Crystal  System  Method  Remark  Common logarithm of the fraction of sites occupied by the intact molecule at equilibrium at 250 °C, disregarding reactions
amorphous HfO₂ with 6.7 OH/nm²  trimethylindium adsorbed on a full inhibitor layer of aniline (bound by aniline + OH* → C6H6N* + H2O; 4.2 per nm²), less one molecule per cell,, surface cell area 1.19 nm², p = 10 Pa  transition-state theory on HSE06-D3(BJ)//r²SCAN+rVV10  not checked against measurements; one patch of a glass that a learned potential made; with estimated vibrations  -5.1
amorphous SiO2 with 4.1 OH per nm²  HfCl4 adsorbed on a full inhibitor layer of (dimethylamino)dimethyl(3,3,3-trifluoropropyl)silane (bound by SiMe2(C2H4CF3)(NMe2) + H* → SiC5H10F3* + C2H7N; 2.1 per nm²), less one molecule per cell,, 1.45 nm² cell, gas at 10 Pa  transition-state theory on optB88-vdW//r²SCAN+rVV10  not checked against measurements; one patch of a glass that a learned potential made; the slab has a lower form; with estimated vibrations  -4.0